Calculations on a Mn_Ge center in β-molybdenum digermanide (with 10% manganese) with OFR2 yield a density of states within about 0.4 eV of the Fermi level of 0.336 states/eV per atom, a spin polarisation near the Fermi level of 29.98 %, a net spin moment of the cell of 3.293 μB and a largest spin moment on one atom of 3.445 μB.
Calculations on EuAgCuGe2 [F222] with MACE-MPA-0 (machine-learned potential) yield a volume of 20 Å³/atom.
Calculations on the (11-20) facet of rhombohedral Ca4 Cl1 I1 N2 [R-3m] (5.5 Å thick layer) with HSE06 yield an electron affinity of 2.1 eV.
Calculations on tetragonal Ni8 Te1 [I4/mmm] with PBEsol yield a density of states within about 0.2 eV of the Fermi level of 1.462 states/eV per atom, a spin polarisation near the Fermi level of -34.90 % and a largest spin moment on one atom of 0.254 μB.
Calculations on the (010) facet of orthorhombic Al2 Mo1 Ti1 [Imm2] (10.5 Å thick layer) with HSE03 yield a density of states within about 0.2 eV of the Fermi level of 0.527 states/eV per atom.
With PBEsol, we obtain for Pb substituting for Nb (next to 3 C and 3 N) in Nb2MoCN2 [P3m1] (1 in 8) a density of states within about 0.4 eV of the Fermi level of 0.201 states/eV per atom.
With LDA, we obtain for the (110) facet of orthorhombic S4 Sn1 V1 [Imma] (4.9 Å thick layer) a density of states within about 0.2 eV of the Fermi level of 0.264 states/eV per atom and a largest spin moment on one atom of 0.001 μB.
Calculations on a Ni_Al center in cubic Al2 C1 Ta3 [P4132] (site fraction 1/16) with PET-OMat-S (machine-learned potential) yield a substitution energy of -0.3 eV.
With PBEsol, we obtain for rhombohedral Al1 Fe1 Ru2 [R-3m] a lattice constant a of 4.173 Å and a lattice constant c of 10.22 Å.
Calculations on the (100) facet of tetragonal Ba1 Fe1 Mo1 P2 [I-4m2] (5.8 Å thick layer) with PBEsol yield a mean distance to the nearest neighbour of 2.488 Å, a distance between the film's outermost nuclei of 4.031 Å and a shortest distance between two atoms of 2.244 Å.
Calculations on a Rh_Hf× center (next to 9 Hf and 4 Rh) in tetragonal Cu1 Hf4 Rh1 [P4/mmm] (simulation box of 24 atoms) with r²SCAN+SOC yield a density of states within about 0.4 eV of the Fermi level of 0.702 states/eV per atom.
Calculations on the (11-20) surface of BaVF6 [R-3m] (11.1 Å film) with HISS yield an electron affinity of 5.2 eV.